[r²SCAN] Pt2Ge (P31m), Au substituting for Pt (11-fold site), 1 in 18: lattice constant a = 6.672 Å, c = 3.625 Å, doped-site bond distance d_avg, averaged over the 11 nearest neighbours = 2.876 Å, change in cell volume per atom = 0.623 %
[HSE06] SrNi2ZnF8 (Cmmm), S at the F position (SF) (next to 2 Ni and 1 Zn), 1 in 32 (remark: doubtful: two programs disagree under PBEsol): calculated maximum gap around the Fermi energy = 2.947 eV, calculated electronic gap between occupied and empty levels = 2.947 eV